When the reaction Ni(CH2CHCH2)(Cp)* → Ni(Cp)* + CH2CHCH2* on Ni/Si-terminated NiSi(010) (axes b < a < c) is calculated with r2SCAN+rVV10//rev-vdW-DF2 (remark: the same calculation in rev-vdW-DF2 missed its lab check), the intrinsic activation energy of the surface step, from the adsorbed reactant is 0.03 eV and the ETS relative to the gas-phase reactant is -3.06 eV. We ran rev-vdW-DF2 on CHCHCHCHCHC* → CHCCHCHCHC* + H* on Al/Ru-terminated RuAl(110) (remark: this method missed its lab check) and found that its intrinsic activation energy of the surface step, from the adsorbed reactant is 0.60 eV. When the decomposition of surface-bound CH3CHCHC to surface-bound CH3CCHC and hydrogen adatom on Rh(100) is calculated with r2SCAN+rVV10//rev-vdW-DF2 (remark: the same calculation in rev-vdW-DF2 missed its lab check), the intrinsic activation energy of the surface step, from the adsorbed reactant is 0.72 eV. When CH2OH(ads) → HCHO(ads) + H(ads) on Al-terminated NiAl(100) is calculated with rev-vdW-DF2 (remark: this method missed its lab check), the intrinsic activation energy of the surface step, from the adsorbed reactant is 0.45 eV. When the reaction CCHCHCCCHCHC* → CHCHCCCHCHC* + C* on Ir(100) is calculated with r2SCAN+rVV10//rev-vdW-DF2 (remark: the same calculation in rev-vdW-DF2 missed its lab check), the intrinsic activation energy of the surface step, from the adsorbed reactant is 1.59 eV. When the reaction Al(CH3CH(CH2)CH3)Cl* → AlCl* + CH3CH(CH2)CH3* on Al/Cu-terminated η2-CuAl(001) (axes b < c < a) is calculated with r2SCAN+rVV10//rev-vdW-DF2 (remark: the same calculation in rev-vdW-DF2 missed its lab check; the saddle has no imaginary mode on a rigid slab), the intrinsic activation energy of the surface step, from the adsorbed reactant is 0.77 eV. We ran r2SCAN+rVV10//rev-vdW-DF2 on the reaction Al(CH3)2Cl* → Al(CH3)Cl* + CH3* on the Al/Co termination of CoAl(110) precovered by CH3 at 6.6 per nm² (0.91 nm² cell) (remark: the same calculation in rev-vdW-DF2 missed its lab check on clean surfaces' barriers; the layer rearranges into a higher form than its reference, and a lower one may exist; an adsorbed state may be short-lived; the barrier may be too high, as the path starts above the reactants' lowest state; the saddle has no imaginary mode on a rigid slab; the energy of spin polarization is rev-vdW-DF2's; the slab's lower magnetic state isn't used) and found that its intrinsic activation energy of the surface step, from the adsorbed reactant is 0.95 eV. When CH3OH* → CH3O* + H* on Si/Ti-terminated Ti5Si3(0001) is calculated with RPBE//rev-vdW-DF2 (remark: the program warned about an electronic state; the saddle is mainly another motion than the bond's breaking), the intrinsic activation energy of the surface step, from the adsorbed reactant is 0.36 eV and the ETS relative to the gas-phase reactant is -0.16 eV. When the reaction cyclo[CH(SiCl3)CHCHCHCH]* → cyclo[CH(SiCl2)CHCHCHCH]* + Cl* on Si-terminated HfSi(210) (axes b < c < a) is calculated with RPBE//rev-vdW-DF2 (remark: the reactant is unbound in this method, so this means little), the intrinsic activation energy of the surface step, from the adsorbed reactant is 0.78 eV. We ran RPBE//rev-vdW-DF2 on the decomposition of SiI3CH3* to CH3* + SiI3* on the Si-terminated (10-11) facet of hexagonal-phase MoSi2 (remark: the reactant is unbound in this method, so this means little) and found that its intrinsic activation energy of the surface step, from the adsorbed reactant is 1.59 eV. When the reaction Al(Me-amd)I2* → AlI2* + Me-amd* on Al/Cu-terminated θ-CuAl2(101) (Me-amd: N,N'-dimethylacetamidinate) is calculated with optB88-vdW//rev-vdW-DF2 (remark: the same calculation in rev-vdW-DF2 missed its lab check; the top lies below the separated reactants or products), the intrinsic activation energy of the surface step, from the adsorbed reactant is 0.29 eV and the ETS relative to the gas-phase reactant is -1.53 eV. We ran r2SCAN+rVV10//rev-vdW-DF2 on the surface reaction SiH3CH3* ⟶ SiH2CH3* + H* over Si-terminated MnP-type RhSi (011) (b < a < c) bearing 12.6 Si per nm² of precoverage (1.58 nm² cell) (remark: the same calculation in rev-vdW-DF2 missed its lab check on clean surfaces' barriers; the search may have missed a lower arrangement of the layer) and found that its intrinsic activation energy of the surface step, from the adsorbed reactant is 0.53 eV, its reverse reaction barrier with respect to separately adsorbed products is 1.49 eV and its ETS relative to the gas-phase reactant is 0.19 eV. We ran r2SCAN+rVV10//rev-vdW-DF2 on H2(ad) → 2 H(ad) on Mo(110) (EtCp precoverage: 2.3 nm⁻²) (1.75 nm² cell) (remark: the same calculation in rev-vdW-DF2 missed its lab check on clean surfaces' barriers; an adsorbed state may be short-lived; it may split as it lands; the saddle has no imaginary mode on a rigid slab; the saddle is mainly another motion than the bond's breaking) and found that its intrinsic activation energy of the surface step, from the adsorbed reactant is 0.00 eV. When the breakup of surface-bound SiHI2 into an adsorbed SiHI fragment and one iodine adatom on the scandium/silicon-terminated (010) face of ScSi (c the shortest axis, b the longest) is calculated with RPBE//rev-vdW-DF2 (remark: the saddle has no imaginary mode on a rigid slab; a reactant or product has no intact minimum; further bonds break past the saddle), the intrinsic activation energy of the surface step, from the adsorbed reactant is 0.02 eV. When CH2CHC(ads) → CHCHC(ads) + H(ads) on Al-terminated Ni2Al3(10-11) is calculated with rev-vdW-DF2 (remark: this method missed its lab check), the intrinsic activation energy of the surface step, from the adsorbed reactant is 1.07 eV. When adsorbed SiH4 → adsorbed SiH3 + adsorbed H on Ru(0001) bearing 3.1 Me-amd ligands per nm² (1.59 nm² cell, Me-amd: N,N'-dimethylacetamidinate) is calculated with rev-vdW-DF2 (remark: this method missed its lab check on clean surfaces' barriers; an adsorbed state may be short-lived; it may split as it lands), the intrinsic activation energy of the surface step, from the adsorbed reactant is 0.00 eV. When the reaction TiCpCl3* → Ti(cyclo[CCHCHCHCH])Cl3* + H* on Si-terminated C54-TiSi2(111) precovered with 3.3 (Cp) per nm² (1.82 nm² cell) is calculated with optB88-vdW//rev-vdW-DF2 (remark: the same calculation in rev-vdW-DF2 missed its lab check on clean surfaces' barriers; a lower path may have been missed), the intrinsic activation energy of the surface step, from the adsorbed reactant is 1.80 eV and the ETS relative to the gas-phase reactant is 0.95 eV. When the reaction Al(C2H5)I* → AlI* + C2H5* on Al-terminated D023-ZrAl3(110) is calculated with r2SCAN+rVV10//rev-vdW-DF2 (remark: the same calculation in rev-vdW-DF2 missed its lab check), the intrinsic activation energy of the surface step, from the adsorbed reactant is 0.45 eV. When AlH2(acac)(ads) → AlH2(ads) + acac(ads) on Co(0001) (acac: acetylacetonate) is calculated with rev-vdW-DF2 (remark: this method missed its lab check; the path may rise further; only an estimate, as no saddle converged; a reactant or product has no intact minimum), the intrinsic activation energy of the surface step, from the adsorbed reactant is 0.63 eV and the ETS relative to the gas-phase reactant is -1.31 eV. We ran rev-vdW-DF2 on CH3* → CH2* + H* on C-precovered, Al-terminated Al3Ti(110) (12.1 C/nm²) (1.4 nm² cell) (remark: this method missed its lab check on clean surfaces' barriers; the surface itself rearranges; the layer rearranges into a lower form than its reference; the layer has a lower arrangement that the search missed; counts from the reactant's rearranged layer; the search may have missed a lower arrangement of the layer; may include a further rebuilding of the surface) and found that its intrinsic activation energy of the surface step, from the adsorbed reactant is 1.16 eV. We ran RPBE//rev-vdW-DF2 on the reaction Si2H6* → 2 SiH3* on Co/Si-terminated CoSi(100) precovered with 1.9 (EtCp) per nm² (1.56 nm² cell) (remark: it may split as it lands; the barrier may be too high, as the path starts above the reactants' lowest state; a lower path, on which other bonds change too, may exist) and found that its intrinsic activation energy of the surface step, from the adsorbed reactant is 0.96 eV. When the decomposition of surface-bound CH2CH2I to surface-bound CH2CHI and hydrogen adatom on Pt(111) is calculated with optB88-vdW//rev-vdW-DF2 (remark: the same calculation in rev-vdW-DF2 missed its lab check), the intrinsic activation energy of the surface step, from the adsorbed reactant is 1.08 eV. We ran RPBE//rev-vdW-DF2 on dissociation of adsorbed SiH3Cl into SiH2Cl* and H* on the Ru/Si-terminated (110) surface of CsCl-type RuSi at a Cl precoverage of 7.2 nm⁻² (0.97 nm² cell) (remark: the layer rearranges into a higher form than its reference, and a lower one may exist; the surface itself rearranges; the reactant is unbound in this method, so this means little) and found that its intrinsic activation energy of the surface step, from the adsorbed reactant is 0.33 eV. We ran optB88-vdW//rev-vdW-DF2 on the elementary step Zr(CH3)2* → Zr(CH2)(CH3)* + H* on the Si-terminated ZrSi2(021) surface, axes c < a < b (remark: the same calculation in rev-vdW-DF2 missed its lab check) and found that its intrinsic activation energy of the surface step, from the adsorbed reactant is 0.81 eV. When MoBr4* ⟶ MoBr3* + Br* on a 7.4 nm⁻² Br-precovered, Si-terminated Mo3Si(110) surface (1.35 nm² cell) is calculated with rev-vdW-DF2 (remark: this method missed its lab check on clean surfaces' barriers), the intrinsic activation energy of the surface step, from the adsorbed reactant is 1.92 eV and the ETS relative to the gas-phase reactant is 1.48 eV. We ran RPBE//rev-vdW-DF2 on the reaction Sc(Me-amd)3* → Sc(CH3NC(CH3)NCH2)(Me-amd)2* + H* on Al/Sc-terminated Al3Sc(111) precovered with 15.3 Al per nm² (2.03 nm² cell, Me-amd: N,N'-dimethylacetamidinate) (remark: the surface itself rearranges; the layer rearranges into a higher form than its reference, and a lower one may exist) and found that its intrinsic activation energy of the surface step, from the adsorbed reactant is 1.88 eV and its ETS relative to the gas-phase reactant is 1.58 eV. We ran r2SCAN+rVV10//rev-vdW-DF2 on the reaction NiCp(NO)* → Ni(cyclo[CCHCHCHCH])(NO)* + H* on Ni-terminated δ-Ni2Si(100) (axes b < a < c) precovered with 4.8 I per nm² (1.05 nm² cell) (remark: the same calculation in rev-vdW-DF2 missed its lab check on clean surfaces' barriers) and found that its intrinsic activation energy of the surface step, from the adsorbed reactant is 1.40 eV and its ETS relative to the gas-phase reactant is -0.39 eV. When the reaction PH* → H* + P* on Co/Si-terminated CoSi2(110) is calculated with r2SCAN+rVV10//rev-vdW-DF2 (remark: the same calculation in rev-vdW-DF2 missed its lab check), the intrinsic activation energy of the surface step, from the adsorbed reactant is 0.33 eV. We ran r2SCAN+rVV10//rev-vdW-DF2 on the reaction CH3C(CH2)CH3* → CH3C(CH)CH3* + H* on Si-terminated Mo5Si3(110) (remark: the same calculation in rev-vdW-DF2 missed its lab check) and found that its intrinsic activation energy of the surface step, from the adsorbed reactant is 0.78 eV and its ETS relative to the gas-phase reactant is -0.71 eV. We ran r2SCAN+rVV10//rev-vdW-DF2 on the surface reaction SiH3CH3_ad → SiH2CH3_ad + H_ad on Si-terminated WSi2(112) (tetragonal phase) in the presence of 12.9 coadsorbed O per nm² (1.24 nm² cell) (remark: the same calculation in rev-vdW-DF2 missed its lab check on clean surfaces' barriers; the surface itself rearranges; may include a further rebuilding of the surface) and found that its intrinsic activation energy of the surface step, from the adsorbed reactant is 1.34 eV, its reverse reaction barrier with respect to separately adsorbed products is 1.58 eV and its ETS relative to the gas-phase reactant is 0.70 eV. When Rh(CH2CHCH2)(CO)2* → Rh(CO)2* + CH2CHCH2* on the Al/Rh-terminated RhAl(110) surface with 15.8 preadsorbed Al atoms/nm² (1.01 nm² cell) is calculated with RPBE//rev-vdW-DF2 (remark: the surface itself rearranges; DFT didn't follow the whole path; the saddle is mainly another motion than the bond's breaking), the intrinsic activation energy of the surface step, from the adsorbed reactant is 0.11 eV and the ETS relative to the gas-phase reactant is -0.36 eV. When the reaction Hf(NH2)CpCl2* → HfCp(NH)Cl2* + H* on Hf/N-terminated HfN(100) is calculated with r2SCAN+rVV10//rev-vdW-DF2 (remark: the same calculation in rev-vdW-DF2 missed its lab check; the barrier may be too low, as DFT didn't follow the whole path), the intrinsic activation energy of the surface step, from the adsorbed reactant is 1.31 eV.